| Compound | Case | Theory | Remark | ν_res for phonon scattering [THz] |
|---|---|---|---|---|
| 3C-silicon carbide | Cd-on-C substitution, q = +1, spin state 2S = 3 | PBEsol (partly with r2SCAN force constants) + T-matrix | not checked against measurements; the defect's scattering is probably a little low; a weak resonance can come from the cell's size; leaves out scattering by the defect's spin or reorientation; from a small supercell, whose images affect the defect strongly | 2.1 |